a-SiO₂ with 2.1 OSiMe3/nm² and 2.1 OH/nm², etch step (*O)3Si(OH) + HCl(g) → (*O)2SiCl(OH) + *OH (HCl breaking the Si-O back bond), at the silicon atom originally bound to oxygen at 1.61, 1.61, 1.62 and 1.65 Å, with the 1.65 Å bond being cleaved, 1.45 nm² slab model
functional: r²SCAN+rVV10
remark: one patch of a glass that a learned potential made; one site of one small amorphous model; the reference surface relaxed to a lower form; so low a frequency is only rough
lower bound on the imaginary frequency of the transition state: 140 cm^-1